Simulation summary

Task: estimate the PBE0-D3(BJ)//ωB97X-D3(BJ) result for the gas-phase ion-pair formation e⁻ + HCOOMe → O2CH⁻ + CH3⁺ + e⁻ (parent molecule: methyl formate) (remark: not checked against measurements).
Answer: thermodynamic threshold energy at 0 K 10.32 eV

Task: estimate the r2SCAN-D4//ωB97X-D3(BJ) result for the gas-phase dissociative ionization e⁻ + GeCl2(SMe2) → GeCl2 + Me2S⁺ + 2 e⁻ (remark: not checked against measurements).
Answer: thermodynamic threshold energy at 0 K 9.27 eV

Task: estimate the CCSD(T)//ωB97X-D3(BJ) result for the electron-induced ion-pair dissociation of gaseous Co(CO)(NO)(PH3) into CO⁺ and Co(NO)(PH3)⁻ (remark: not checked against measurements; some of this molecule's thresholds have a large triples correction).
Answer: thermodynamic threshold energy at 0 K 15.17 eV

Q: What does CCSD(T)//ωB97X-D3(BJ) give for the gas-phase dissociative ionization e⁻ + WCpH → WH + Cp⁺ + 2 e⁻ (remark: not checked against measurements)?
A: The thermodynamic threshold energy at 0 K is 12.55 eV.